First-principles data

## monoclinic S4 Sn3 Te4 Ti1 (space group Cm), neutral sulfur-on-tin antisite defect (next to 3 S and 3 Te), 24-atom cell, from the pure elements
r²SCAN+SOC results
remark: doubtful: it includes the strain energy of another functional's geometry
E_form: 1.43 eV

## trigonal B6 Nb2 Sc1 (space group P-31m), neutral boron vacancy, 54-atom cell, from the pure elements
OFR2 results
remark: doubtful: it includes the strain energy of another functional's geometry
E_form: 1.67 eV

## RhPt2Bi4 (space group C2/m), neutral Bi-on-Rh antisite, 28-atom cell, from the pure elements
PBEsol results
E_form: 2.18 eV

## HfZr2MoN4 (space group P3m1), neutral Hf vacancy, 32-atom cell, from the pure elements
PET-OMat-S (machine-learned potential) results
E_form: 2.12 eV

## HfCrRuAl (space group F-43m), neutral Ru vacancy, 32-atom cell, from the pure elements
HSE06 results
remark: doubtful: it includes the strain energy of another functional's geometry
E_form: 3.56 eV

## trigonal Al3 Mo2 Zn9 (space group P-3m1), neutral aluminum-on-molybdenum antisite defect, 42-atom cell, from the pure elements
vdW-DF-cx results
remark: doubtful: it includes the strain energy of another functional's geometry
E_form: 2.06 eV

## monoclinic C2 Ta1 Zr1 (space group C2/m), neutral tantalum vacancy, 32-atom cell, from the pure elements
PET-OMat-S (machine-learned potential) results
E_form: 5.82 eV

## cubic Ag1 Cl6 Pd1 Tl2 (space group Fm-3m), neutral silver vacancy, 40-atom cell, from the pure elements
PET-OMat-S (machine-learned potential) results
E_form: 0.23 eV

## YCo3Cu2 (space group P6/mmm), neutral B interstitial, 36-atom cell, from the pure elements
BEEF-vdW results
remark: doubtful: it includes the strain energy of another functional's geometry
E_form: 0.67 eV

## monoclinic Ga2 Hg1 Se2 Te2 (space group C2), neutral selenium vacancy, 35-atom cell, from the pure elements
HSE06 results
E_form: 2.34 eV

## monoclinic B3 Cd5 F1 O9 (space group Cm), neutral cadmium vacancy (next to 6 O), 36-atom cell, from the pure elements
r2SCAN results
remark: doubtful: it includes the strain energy of another functional's geometry
E_form: 5.18 eV

## trigonal Ga1 In1 Se1 Te1 (space group P3m1), neutral selenium vacancy (site 1 of 3), 36-atom cell, from the pure elements
LDA results
remark: doubtful: it includes the strain energy of another functional's geometry
E_form: 2.54 eV

## tetragonal Ag2 Br4 Hg1 (space group I-42m), neutral bromine-on-mercury antisite defect, 35-atom cell, from the pure elements
r²SCAN+D4 results
remark: doubtful: it includes the strain energy of another functional's geometry
E_form: 1.88 eV

## Sc8P3Te3S (space group R-3m), neutral P vacancy, 30-atom cell, from the pure elements
HSE06 results
remark: doubtful: it includes the strain energy of another functional's geometry
E_form: 4.34 eV

## trigonal Pt4 S1 Se7 (space group P3m1), neutral selenium vacancy (site 4 of 7), 36-atom cell, from the pure elements
vdW-DF-C09 results
remark: doubtful: it includes the strain energy of another functional's geometry
E_form: 2.04 eV

## trigonal Hf6 O1 (space group P-31m), neutral oxygen vacancy, 28-atom cell, Hf-rich
r2SCAN results
E_form: 0.07 eV